Simulation summary

ordered Ga₀.₅Al₀.₅Sb (space group P4̄m2), substitutional potassium on the aluminum site, alloy with ordered site occupancies
functional: HSE06
distance from the K atom to its nearest neighbour, Sb (charge 0): 3.03 Å
displacement of the K atom from the lattice site (charge 0): 1.15 Å
distance from the K atom to its nearest neighbour, Sb (charge -1): 3.00 Å
displacement of the K atom from the lattice site (charge -1): 1.13 Å
distance from the K atom to its nearest neighbour, Sb (charge -2): 3.08 Å
displacement of the K atom from the lattice site (charge -2): 1.21 Å